Calculated properties

## perovskite CaTiO3 with 4 Sn for Ti in 8 formula units, one quasi-random cell, stress-free, space group P1, pseudocubic axes a ≤ b ≤ c
DFT (LDA) results
remark: not checked against measurements; the cell is polar, so this may be a frozen ferroelectric's response; includes local shifts around the defects
formal-charge ionic polarization: 4.8 μC/cm²

## perovskite SrTiO3 with 1 Sr replaced by Ca in a supercell of 8 formula units, space group P-4m2, zero stress, pseudocubic axes with a ≤ b ≤ c
DFT (LDA) results
remark: not checked against measurements; functionals disagree on whether it's polar; omits the quantum motion that keeps real SrTiO3 non-polar; includes local shifts around the defects
formal-charge ionic polarization: 0.0 μC/cm²

## Te-substituted anatase TiO2 (1 Te on Ti sites per 8 formula units), stress-free, space group Cm, the ideal anatase cell's axes a ≤ b
r2SCAN+rVV10 results
remark: not checked against measurements; functionals disagree on whether it's polar; the cell is polar, so this may be a frozen ferroelectric's response; includes local shifts around the defects
formal-charge ionic polarization: 6.7 μC/cm²

## perovskite SrTiO3 with 4 Ba for Sr in 8 formula units, one quasi-random cell, (001) film clamped to the lattice of SrRuO3, space group P42mc, pseudocubic axes a ≤ b
r2SCAN+rVV10 results
remark: not checked against measurements; for one orientation of the dopants; the cell is polar, so this may be a frozen ferroelectric's response; omits the quantum motion that keeps real SrTiO3 non-polar; includes local shifts around the defects
formal-charge ionic polarization: 19.6 μC/cm²

## TiO2:Ga,W (rutile, 2 Ga_Ti + 1 W_Ti in 8 f.u.), lowest-energy config. found, stress = 0, SG C2, ideal rutile axes, a ≤ b
r2SCAN+rVV10 results
remark: not checked against measurements; functionals disagree on whether it's polar; the cell is polar, so this may be a frozen ferroelectric's response; undoped rutile TiO2 comes out much too soft; includes local shifts around the defects
formal-charge ionic polarization: 6.4 μC/cm²

## anatase-type TiO2 with Ti-site co-doping by 1 Lu and 1 Ta per 8 formula units, lowest-energy configuration found, zero stress, space group P2, axes of the ideal anatase cell with a ≤ b
r2SCAN+rVV10 results
remark: not checked against measurements; functionals disagree on whether it's polar; the cell is polar, so this may be a frozen ferroelectric's response; its symmetry isn't settled; includes local shifts around the defects
formal-charge ionic polarization: 3.0 μC/cm²

## TiO2:In,Ta (rutile, 1 In_Ti + 1 Ta_Ti in 8 f.u.), lowest-energy config. found, stress = 0, SG P1, ideal rutile axes, a ≤ b
r2SCAN+rVV10 results
remark: not checked against measurements; functionals give different space groups; the cell is polar, so this may be a frozen ferroelectric's response; undoped rutile TiO2 comes out much too soft; includes local shifts around the defects
formal-charge ionic polarization: 4.1 μC/cm²

## rutile TiO2 with 2 Al for Ti and 1 O vacancy in 8 formula units, lowest arrangement found, (100) film clamped to the lattice of RuO2, space group P1, the ideal rutile cell's axes
r2SCAN+rVV10 results
remark: not checked against measurements; functionals give different space groups; the cell is polar, so this may be a frozen ferroelectric's response; undoped rutile TiO2 comes out much too soft; includes local shifts around the defects
formal-charge ionic polarization: 17.8 μC/cm²

## anatase TiO2 with 3 Sc for Ti and 1 interstitial Sc in 16 formula units, lowest arrangement found, stress-free, space group P1, the ideal anatase cell's axes a ≤ b
DFT-PBEsol results
remark: not checked against measurements; the cell is polar, so this may be a frozen ferroelectric's response; includes local shifts around the defects
formal-charge ionic polarization: 5.8 μC/cm²

## perovskite SrTiO3 with 1 V_Ti + 2 V_O per 8 f.u., zero-stress geometry in P1, lowest-energy atomic arrangement found, axes chosen so that apc ≤ bpc ≤ cpc
DFT-PBEsol results
remark: not checked against measurements; the cell is polar, so this may be a frozen ferroelectric's response; omits the quantum motion that keeps real SrTiO3 non-polar; includes local shifts around the defects
formal-charge ionic polarization: 13.4 μC/cm²

## 4-formula-unit perovskite SrTiO3 cell containing 1 Zn in place of Ti and 1 vacant O site, most stable configuration found, fully relaxed, monoclinic Cm, pseudocubic a ≤ b ≤ c
r2SCAN+rVV10 results
remark: not checked against measurements; the cell is polar, so this may be a frozen ferroelectric's response; its symmetry isn't settled; omits the quantum motion that keeps real SrTiO3 non-polar; includes local shifts around the defects
formal-charge ionic polarization: 15.0 μC/cm²

## rutile-structured TiO2 with 1 nitrogen substituted for oxygen and 1 interstitially incorporated hydrogen per 16 formula units, space group Cm, lowest-energy configuration sampled, fully relaxed at zero pressure, a ≤ b in the parent rutile frame
DFT-PBEsol results
remark: not checked against measurements; the rutile cell can't hold a distortion that may lower it; the cell is polar, so this may be a frozen ferroelectric's response; undoped rutile TiO2 comes out much too soft; includes local shifts around the defects
formal-charge ionic polarization: 11.1 μC/cm²

## rutile-structured TiO2 with 1 lanthanum substituted for titanium and 1 interstitially incorporated hydrogen per 16 formula units, lowest-energy config. found, stress = 0, SG P1, ideal rutile axes, a ≤ b
DFT-PBEsol results
remark: not checked against measurements; the rutile cell is partly reconstructed; the rutile cell can't hold a distortion that may lower it; the cell is polar, so this may be a frozen ferroelectric's response; undoped rutile TiO2 comes out much too soft; includes local shifts around the defects
formal-charge ionic polarization: 11.8 μC/cm²

## rutile TiO2 with 2 Bi for Ti and 1 O vacancy in 12 formula units, lowest arrangement found, stress-free, space group Pm, the ideal rutile cell's axes a ≤ b
DFT-PBEsol results
remark: not checked against measurements; the rutile cell is partly reconstructed; the rutile cell can't hold a distortion that may lower it; functionals disagree on whether it's polar; the cell is polar, so this may be a frozen ferroelectric's response; undoped rutile TiO2 comes out much too soft; includes local shifts around the defects
formal-charge ionic polarization: 17.3 μC/cm²

## Al-substituted rutile TiO2 (16-f.u. supercell, 2 Al_Ti, 1 oxygen vacancy), lowest arrangement found, (001) film at 0% biaxial strain, space group Fmm2, the ideal rutile cell's axes a ≤ b
DFT (LDA) results
remark: not checked against measurements; functionals disagree on whether it's polar; the cell is polar, so this may be a frozen ferroelectric's response; undoped rutile TiO2 comes out much too soft; includes local shifts around the defects
formal-charge ionic polarization: 7.9 μC/cm²

## anatase cell of 8 TiO2 units in which calcium replaces 1 of the titanium atoms and 1 oxygen atom is missing, most stable of the configurations considered, cell and ions relaxed without stress, Cm (No. 8), a ≤ b along the ideal anatase axes
r2SCAN+rVV10 results
remark: not checked against measurements; the anatase cell is probably only metastable; the cell is polar, so this may be a frozen ferroelectric's response; includes local shifts around the defects
formal-charge ionic polarization: 3.6 μC/cm²

## rutile TiO2 with 1 Hf for Ti in 8 formula units, (101) film clamped to the lattice of SnO2, space group P1, the ideal rutile cell's axes
DFT (LDA) results
remark: not checked against measurements; for one orientation of the dopants; the cell is polar, so this may be a frozen ferroelectric's response; undoped rutile TiO2 comes out much too soft; includes local shifts around the defects
formal-charge ionic polarization: 6.0 μC/cm²

## Ruddlesden-Popper Sr3Ti2O7 with 1 Pb for Sr in 2 formula units, stress-free, space group P1, the ideal Ruddlesden-Popper cell's axes a ≤ b
DFT-PBEsol results
remark: not checked against measurements; the cell is polar, so this may be a frozen ferroelectric's response; includes local shifts around the defects
formal-charge ionic polarization: 7.6 μC/cm²

## perovskite SrTiO3 with 1 Zn for Sr in 4 formula units, stress-free, space group Pm, pseudocubic axes a ≤ b ≤ c
DFT (LDA) results
remark: not checked against measurements; the cell is polar, so this may be a frozen ferroelectric's response; omits the quantum motion that keeps real SrTiO3 non-polar; includes local shifts around the defects
formal-charge ionic polarization: 39.2 μC/cm²

## perovskite SrTiO3 with 1 Sc for Ti and 1 F for O in 8 formula units, lowest arrangement found, stress-free, space group Cm, pseudocubic axes a ≤ b ≤ c
DFT-PBEsol results
remark: not checked against measurements; the cell is polar, so this may be a frozen ferroelectric's response; omits the quantum motion that keeps real SrTiO3 non-polar; includes local shifts around the defects
formal-charge ionic polarization: 13.3 μC/cm²

## 8-formula-unit perovskite CaTiO3 cell containing 2 Y in place of Ti and 1 vacant O site, zero-stress geometry in P1, lowest-energy atomic arrangement found, axes chosen so that apc ≤ bpc ≤ cpc
DFT (LDA) results
remark: not checked against measurements; the cell is polar, so this may be a frozen ferroelectric's response; includes local shifts around the defects
formal-charge ionic polarization: 20.2 μC/cm²

## anatase-type TiO2 with Ti-site co-doping by 1 Ga and 1 P per 8 formula units, lowest-energy configuration found, zero stress, space group P1, axes of the ideal anatase cell with a ≤ b
DFT-PBEsol results
remark: not checked against measurements; the cell is polar, so this may be a frozen ferroelectric's response; includes local shifts around the defects
formal-charge ionic polarization: 12.9 μC/cm²

## rutile TiO2 with 2 Ga for Ti and 2 Cl for O in 8 formula units, lowest arrangement found, stress-free, space group Cm, the ideal rutile cell's axes a ≤ b
DFT (LDA) results
remark: not checked against measurements; the cell is polar, so this may be a frozen ferroelectric's response; undoped rutile TiO2 comes out much too soft; includes local shifts around the defects
formal-charge ionic polarization: 22.7 μC/cm²

## rutile TiO2 with 1 Al for Ti and 1 Ta for Ti in 8 formula units, lowest arrangement found, (001) film at 0% biaxial strain, space group Cm, the ideal rutile cell's axes a ≤ b
r2SCAN+rVV10 results
remark: not checked against measurements; the cell is polar, so this may be a frozen ferroelectric's response; undoped rutile TiO2 comes out much too soft; includes local shifts around the defects
formal-charge ionic polarization: 6.6 μC/cm²

## perovskite CaTiO3 with 3 Ti replaced by Hf in a supercell of 8 formula units, one special quasirandom structure, stress-free, space group P1, pseudo-cubic axes ordered a ≤ b ≤ c
DFT (LDA) results
remark: not checked against measurements; the cell is polar, so this may be a frozen ferroelectric's response; includes local shifts around the defects
formal-charge ionic polarization: 4.7 μC/cm²

## Ruddlesden-Popper phase Sr3Hf2O7, (001) film at +2% biaxial strain, space group Cmc21, the ideal Ruddlesden-Popper cell's axes a ≤ b
r2SCAN+rVV10 results
remark: not checked against measurements; the cell is polar, so this may be a frozen ferroelectric's response
formal-charge ionic polarization: 5.3 μC/cm²

## Bi-substituted rutile TiO2 (8-f.u. supercell, 2 Bi_Ti, 1 oxygen vacancy), space group Cm, lowest-energy configuration sampled, fully relaxed at zero pressure, a ≤ b in the parent rutile frame
DFT (LDA) results
remark: not checked against measurements; the cell is polar, so this may be a frozen ferroelectric's response; undoped rutile TiO2 comes out much too soft; includes local shifts around the defects
formal-charge ionic polarization: 16.7 μC/cm²

## perovskite SrTiO3 with 4 Ca for Sr in 8 formula units, one quasi-random cell, (001) film at +1% biaxial strain, space group Pm, pseudocubic axes a ≤ b
r2SCAN+rVV10 results
remark: not checked against measurements; the perovskite cell's tilts and polarity may come from its cation order; for one orientation of the dopants; the cell is polar, so this may be a frozen ferroelectric's response; omits the quantum motion that keeps real SrTiO3 non-polar; includes local shifts around the defects
formal-charge ionic polarization: 29.2 μC/cm²

## anatase TiO2 with 1 Lu for Ti and 1 F for O in 8 formula units, lowest arrangement found, stress-free, space group Cmm2, the ideal anatase cell's axes a ≤ b
r2SCAN+rVV10 results
remark: not checked against measurements; the cell is polar, so this may be a frozen ferroelectric's response; includes local shifts around the defects
formal-charge ionic polarization: 4.7 μC/cm²

## BaTiO3 with the perovskite structure, epitaxial (001) film, -2% in-plane biaxial strain, P4mm symmetry, axes apc ≤ bpc
r2SCAN+rVV10 results
remark: not checked against measurements; the cell is polar, so this may be a frozen ferroelectric's response
formal-charge ionic polarization: 25.6 μC/cm²

## TiO2:Al,Mo (rutile, 2 Al_Ti + 1 Mo_Ti in 8 f.u.), zero-stress geometry, most favorable configuration found, SG Imm2, directions from the ideal rutile cell, a ≤ b
r2SCAN+rVV10 results
remark: not checked against measurements; the cell is polar, so this may be a frozen ferroelectric's response; undoped rutile TiO2 comes out much too soft; includes local shifts around the defects
formal-charge ionic polarization: 6.4 μC/cm²

## (Sc, F) co-doped rutile TiO2 with 1 Sc replacing Ti and 1 F replacing O in 16 formula units, space group Cm, lowest-energy configuration sampled, fully relaxed at zero pressure, a ≤ b in the parent rutile frame
DFT (LDA) results
remark: not checked against measurements; functionals disagree on how polar it is; the cell is polar, so this may be a frozen ferroelectric's response; undoped rutile TiO2 comes out much too soft; includes local shifts around the defects
formal-charge ionic polarization: 3.4 μC/cm²